Computed values

formula; system; theory; remark; ΔE vs. 0.5 SrTiO3 (perovskite) + 0.5 SrHfO3 (perovskite) [meV per formula unit]
perovskite-type SrTiO3/SrHfO3 superlattice with (111) interfaces; period of 2 + 2 cation planes, relaxed to zero stress; LDA; not checked against measurements; 83.6